α-quartz GeO2 in P3121, vacancy of Ge, charge -4, atom: O with 2 Ge at 1.75 to 1.92 Å, part of the defect | PBEsol ΔSCF on r2SCAN geometries (remark: such values missed their lab check; an unsure alignment) | O 1s core-level binding energy shift from the defect-free crystal -3.31 eV
amorphous InGaZnO4, In atom (with a share of the trapped electrons; neighbours O at 2.12, 2.15 and 2.19 Å; nearest metal Zn at 2.63 Å; 3.6 Å from the defect) at interstitial H (charge -1; as a hydroxyl; nearest metals Ga at 2.2 Å, Zn at 2.4 Å, Ga at 2.4 Å, In at 2.9 Å and Ga at 3.0 Å) | DFT-r2SCAN (remark: not checked against measurements; a learned potential made the glass; metals trap two of the electrons, and in HSE06 such forms are almost never as stable as charge +1; includes a lasting rearrangement of the glass; without the cell's charged background, about 0.2 eV higher per unit of positive charge; with the core hole its sign may differ) | initial-state ΔBE(In 1s) vs. the In mean in the defect-free film 0.12 eV | initial-state contribution to the In 1s binding energy shift, referenced to the same atom with no defect present 0.09 eV
substitutional Ag at the Al site of the Σ5 (310)[001] symmetric tilt grain boundary in CsCl-type RuAl, one impurity atom per 0.84 nm² | DFT-PBEsol (remark: not checked against measurements) | Rice-Wang ΔW_sep per solute, most favorable free-surface site on either side of the fracture (< 0 embrittling) 0.01 eV
[TiO(C3H2O4)(H2O)3](aq) + C3H4O4(aq) = [Ti(C3H3O4)2(OH)2(H2O)](aq) + H2O, ligand, in any protonation state: malonate | ωB97M-V/SMD//B3LYP-D4 with 12 explicit outer waters (remark: not checked against measurements, and ωB97M-V/SMD's mean absolute error on binding constants is 1.8 log units) | logarithmic equilibrium constant log K at 25 °C 0.3 | ΔG° of reaction at 25 °C -1.8 kJ/mol
reactant complex (RC) for SiCl3(CH2CH2CH3) + Si(OOH)(OSiH3)3 → Si(OSiH3)3(OOSiCl2(CH2CH2CH3)) + HCl (gas phase), singlet; second reactant: a molecular model of a hydroperoxide; surface modeled: silica | ωB97M-V//ωB97X-D3(BJ) (remark: not checked against measurements) | ΔH_298 with respect to the isolated reactants -26.0 kJ/mol
gas-phase dissociation ZrMeF2⁺ → ZrMeF + F⁺ | ωB97M-V//ωB97X-D3(BJ) (remark: not checked against measurements; a ground state's spin is unsure) | E_diss at 0 K 17.15 eV
amorphous 2:3:1 indium-gallium-zinc oxide, Zn atom (neighbours O at 1.93, 1.95, 1.95 and 2.29 Å; H at 1.75 Å; nearest metal Ga at 2.88 Å; 1.75 Å from the defect) at interstitial H (charge 0; as H on metal; nearest metals Zn at 1.8 Å, Ga at 2.2 Å, In at 2.5 Å, Ga at 3.2 Å and Ga at 3.4 Å) | HSE06 on r2SCAN geometries (remark: a learned potential made the glass; the structure isn't a minimum in HSE06; the isotropic part lacks core polarization; this form is never the stable one in HSE06) | ⁶⁷Zn Fermi contact coupling constant -35.2 MHz | smallest-magnitude principal value of the ⁶⁷Zn hyperfine tensor -23.3 MHz | ⁶⁷Zn hyperfine coupling Ayy (intermediate-magnitude principal value) -38.1 MHz | ⁶⁷Zn hyperfine principal value (largest in magnitude) -44.1 MHz
orthorhombic NiSi (nickel monosilicide) in Pnma, diffusion of interstitial Al, lattice constants ordered as b < a < c | RPBE on r2SCAN geometries (remark: not checked against measurements) | migration energy along [010] 1.39 eV | migration energy in the (100) plane 1.61 eV | 3D migration barrier 1.77 eV | dissolution energy of Al at the rate-limiting saddle point (reference: bulk aluminum) 3.45 eV | energy of the true interstitial relative to the lowest-energy configuration, in which it occupies a host site 0.70 eV | direct interstitial hopping barrier (no intermediate substitutional configuration) 0.91 eV
m-hafnium(IV) oxide, Ti in an interstitial position, charge -1, spin 1/2, about C1 symmetry, nucleus: Hf with 7 O at 2.03 to 2.25 Å, 5.15 Å from the atom with the most spin | DD-PBE0 on HSE06 geometries | Voronoi spin population of the atom 0.008 electrons
cycloocta-1,5-diene adlayer on Rh(111), 1.01 nm² cell, cod: 1,5-cyclooctadiene | optB88-vdW//rev-vdW-DF2 (remark: not checked against measurements; at best metastable in rev-vdW-DF2; a forced packing, past saturation) | mean adsorption energy per adsorbate at 5.0 per nm² (negative values mean binding) 1.13 eV
polar orthorhombic (Pca21) Hf0.5Zr0.5O2 with La on 6.25% of the cation sites, Ge on 3.12% of the cation sites and compensating vacancies on 1.56% of the O sites, stress-free, one quasi-random Zr15Hf14La2GeO63 cell, single domain, axis 1 the long one and 3 along the polarization as counted from fluorite | DFT-PBEsol (remark: not checked against measurements) | elastic stiffness C44 74 GPa | elastic stiffness C55 67 GPa | elastic stiffness C66 101 GPa
gaseous BCl3(SMe2), name: trichloro(dimethyl sulfide)boron | ωB97M-V without VV10//ωB97X-D3(BJ) | permanent electric dipole moment 6.17 D
Sn(NH2)3 + F channel of gas-phase SnF(NH2)3 dissociation | r2SCAN-D4//ωB97X-D3(BJ) (remark: not checked against measurements) | ΔE_diss(0 K) 4.86 eV
hydrogenated amorphous silicon carbonitride (a-SiCN:H, 39 at.% H, Si36N22C28H54 cell), reaction Si-H + H2S → Si-SH + H2 of one molecule with one Si-H bond, for a representative 1.5 Å bond between the Si under attack (bound to 1 H, 1 N, 2 C) and the leaving-group H (bound to 1 Si) | PBE0-D3(BJ) on r2SCAN+rVV10 geometries (remark: not checked against measurements; the glass is a bond-switching model) | energy of the molecular precursor state relative to the gas-phase molecule plus the empty glass -0.51 eV
tetragonal Al3Nb (niobium trialuminide) in I4/mmm, randomly distributed substitutional Al on Nb sites, D0₂₂ structure, 3.1 defects per 100 lattice sites, i.e. 12% of the Nb sublattice | r2SCAN on PBEsol geometries | rough proportion of the projected density of states (PDOS) at the Fermi energy due to aluminum 23 % | rough proportion of the projected density of states (PDOS) at the Fermi energy due to niobium 77 %
rutile SnO2 in P42/mnm, Al on Sn's site next to F on O's site, in its lowest form at each charge | DFT-HSE06 (remark: the supercell may bias an open shell's anisotropy; not checked against measurements) | dE_f/dε_∥ ((001) biaxial strain, tension positive, charge state +1, EF = E_VBM) 71 meV/% | strain sensitivity of the charged-state formation energy at the VBM, q = +1, uniaxial tensile stress along [100], signed per unit tensile strain 15 meV/%
Pca21-phase Hf0.5Zr0.5O2 with scandium on 6.25% of its cation sites, 1.56% of its O sites vacant to compensate and a further 3.12% vacant without compensation, stress-free, single Hf15Zr15Sc2O61 special quasirandom structure, collective polarization reversal through the nonpolar tetragonal intermediate | r2SCAN+rVV10 | mean distance moved by the anions relative to the cations 0.555 Å | effective charge per anion over the polarization reversal path -1.95 e
pristine W(110), inhibitor layer of HCOOH (bound by HCOOH → CHO2* + ½ H2), grafting density 0.7 molecules/nm², 1.48 nm² simulation cell | r2SCAN+rVV10 | mean surface-adsorbate O-W bond length 2.09 Å | average Bader partial charge of the largest surface-bound fragment of a molecule -0.72 e | Δμ per cell vs. the uninhibited surface (positive for positive end outward) 0.30 e Å
bare Ge(100) p(2×2) surface with tilted dimers, Cl atom (bonded to Ge of the surface) of reacted BCl3 (split into BCl2 (on Ge) and Cl (on Ge)), coverage 0.78 × 10¹⁴ cm⁻² | r2SCAN ΔSCF on r2SCAN+rVV10 geometries (remark: not checked against measurements; other products may be lower) | Cl 2p3/2 core-level shift with respect to B-bound Cl in gaseous BCl3 -3.79 eV | Cl 2p3/2 initial-state shift vs. B-bound Cl in BCl3(g) -1.23 eV | final-state effect on the Cl 2p3/2 core-electron binding energy shift from Cl bonded to B in gaseous BCl3 -2.56 eV
gaseous POF2, name: difluorooxophosphorus | ωB97X-D3(BJ) | ω_harm (mode 1 of 6, numbered by increasing wavenumber) 357 cm^-1 | ω_harm (mode 2 of 6, numbered by increasing wavenumber) 361 cm^-1 | ω_harm (mode 3 of 6, numbered by increasing wavenumber) 464 cm^-1 | ω_harm (mode 4 of 6, numbered by increasing wavenumber) 858 cm^-1 | ω_harm (mode 5 of 6, numbered by increasing wavenumber) 903 cm^-1 | ω_harm (mode 6 of 6, numbered by increasing wavenumber) 1300 cm^-1
orthorhombic Sr3Li4Sb4 in Immm, r2SCAN-relaxed structure, a < b < c | r2SCAN + Boltzmann transport with a constant mean free path (remark: this method missed its lab check; without dispersion, so weakly bound layers or chains may lie too far apart; its Fermi surface is small, so slight doping could change this greatly; a component's sign depends on the scattering that is assumed; so anisotropic that a polycrystal's value can lie far from the mean) | low-field Hall coefficient R0 for H ∥ a at T = 295 K 77.0 ×10⁻¹⁰ m³/C | normal Hall coefficient at 295 K (low field along b, negative for n-type conduction) 216 ×10⁻¹⁰ m³/C | low-field ordinary Hall coefficient RH at 295 K for B ∥ c -22.8 ×10⁻¹⁰ m³/C | orientation-averaged normal Hall coefficient at 295 K (low field, negative for n-type conduction) 90.1 ×10⁻¹⁰ m³/C
NH2/NH-terminated amorphous Si3N4 (4.3 NH2/nm², 4.3 NH/nm²), reaction [C11H19O2]* + HfCl4 → Cl* + [C11H19O2]HfCl3 at a full inhibitor layer of 2,2,6,6-tetramethyl-3,5-heptanedione (enol) (bound by Hthd + NH2* → C11H19O2* + NH3; 1.7 per nm²), surface cell area 1.16 nm² | r2SCAN+rVV10 (remark: not checked against measurements; from a constrained structure, not a true saddle; its edge-sharing tetrahedra may be unusually reactive; one patch of a glass that a learned potential made; the slab has a lower form) | ETS relative to the separated reactants 2.67 eV | energy barrier with respect to the adsorbed state 3.09 eV
vacancy of Li at the 180° domain wall on (11-20) in R3c LiTaO3, Y-wall, charge state -1, defect site (0.25, 0.25, 0.25) in rhombohedral coordinates of the non-polar reference structure, 81 Å² wall area per defect | LDA on r2SCAN+rVV10 geometries (remark: not checked against measurements; uncorrected for its images' field, which can attract the wall) | defect–wall interaction energy, with attraction counted as positive 0.055 eV | absolute domain-to-domain energy difference of the defect 0.000 eV
H-free amorphous silicon oxycarbide with 9 at.% C (Si42C10O64 model), one Xe atom, guest in the most stable position of one cell, its centre 3.56 Å from the nearest atom of the empty glass, nearest guest–host pair Xe–O at 3.57 Å | r2SCAN on r2SCAN+rVV10 geometries (remark: not checked against measurements; the glass is a bond-switching model) | E_sol (vs. free gas, < 0 if bound) -0.07 eV
otherwise H-saturated Si(001)(2×1), reaction Si3H8(g) → Si2H5* + SiH3* (dissociative adsorption; Si2H5 goes to the Si atom and SiH3 to the Ge atom) at neighbouring atoms of two dimers in one row (bare Si and bare Ge), 2.36 nm² supercell | r2SCAN+rVV10 | TS distance between the two Si atoms that become bonded 2.75 Å | transition-state interatomic distance of the Si–Ge bond made in the reaction 3.20 Å | TS bond length of the Si–Si bond that is cleaved 2.38 Å | lower bound on the imaginary vibrational wavenumber of the transition state 39 cm^-1
amorphous SiO2 slab bearing 4.1 OH per square nanometer of surface, band of the O-H stretch of hydrogen-bonded OH bonded to Si (the lower in wavenumber of 2 such; one mode per cell) at the reacting site before the step O-H* + O-SiH3* → (O)2SiH2* + H2 (earlier: SiH3(NiPr2) binds at O-H and loses NiPr2 as HNiPr2), 1.5 nm² surface cell | r2SCAN+rVV10 (remark: such values missed their lab check in r2SCAN+rVV10; one small patch, and a learned potential made the glass; rough for a hydrogen-bonded group) | ν_anh (Morse estimate) 3219 cm^-1
electron-capture-induced dissociation of vapor-phase S(OH) into OH and S⁻ | B2GP-PLYP-D3(BJ)//ωB97X-D3(BJ) (remark: not checked against measurements) | Eth (thermochemical, 0 K) 1.18 eV
vitreous Hf2Si2O5N2, reaction Si-O + HF → Si-F + H-O of one molecule with one Si-O bond, at one 1.6 Å bond picked for a low transition state, with the attacked Si bonded to 3 O and 1 N, and the leaving O to 1 Si and 1 Hf at an angle of 137° to the bond, with the molecule beside it, before it reacts | r2SCAN+rVV10 (remark: a learned potential made the glass; other bonds change too) | interatomic distance from the attacked Si center to the leaving-group O 1.64 Å | distance between the attacked Si and the F of the molecule 2.87 Å | interatomic distance between the reacting molecule's F and the migrating H 1.08 Å | O(leaving)–H(transferred) distance 1.29 Å
cleavage of the Si–Sn bond by aqueous HF2⁻ in the Si(OH)3-SnH3 cluster model of SiGeSn, plus 3 explicit H2O, etchant conc. 1 M, proceeding associatively | PBE0-D3(BJ)/SMD//B3LYP-D4 (remark: this method missed its lab check) | ΔG(separated reactants → reactant complex) at 25 °C 7.7 kJ/mol | relative Gibbs energy of TS1 (Si-F formation, 25 °C, separated reactants taken as zero) 46.1 kJ/mol | Gibbs free energy of the first intermediate (adduct) relative to the separated reactants at 25 °C 27.2 kJ/mol | second-intermediate free energy referenced to the free reactants (bond broken, entering group bonded to the centre, 25 °C) -29.4 kJ/mol | Gibbs free energy of TS3 (H transfer) relative to the separated reactants at 25 °C -13.3 kJ/mol | ΔG(separated reactants → product complex) at 25 °C -81.2 kJ/mol
amorphous 1:2:1 indium-gallium-zinc oxide, In atom (bonded to 6 O; 2.62 Å from the defect) at interstitial H (charge -1; as a hydroxyl; nearest metals In at 2.6 Å, Ga at 2.6 Å, In at 2.6 Å, Ga at 2.9 Å and Ga at 3.3 Å) | LAK on r2SCAN geometries (remark: such values missed their lab check, which had only other elements; a learned potential made the glass; metals trap two of the electrons, and in HSE06 such forms are almost never as stable as charge +1; includes a lasting rearrangement of the glass; the sign means little, as η is near 1) | indium-115 quadrupolar coupling C_Q -61 MHz
Si(001) 2×1 surface without co-adsorbates, reaction PHC(CH3)3* → PH* + H* + CH2C(CH3)2(g) (β-hydride elimination; the group's β H atom goes to a surface Si atom that is three or more bonds from its site) at the two atoms of one dimer (Si-PHC(CH3)3 and Si-H), 2.36 nm² supercell | rev-vdW-DF2//r2SCAN+rVV10 (remark: not checked against measurements; the surface rearranged as it relaxed) | ΔE_rxn (separated products) 0.72 eV | reaction energy to the adsorbed products, before desorption 0.35 eV | desorption energy of the gaseous product 0.37 eV
electron-induced heterolytic cleavage GeH2(C2H4) → GeH(C2H4)⁺ + H⁻ in the gas phase | PBE0-D3(BJ)//ωB97X-D3(BJ) (remark: not checked against measurements) | Eth (thermochemical, 0 K) 9.14 eV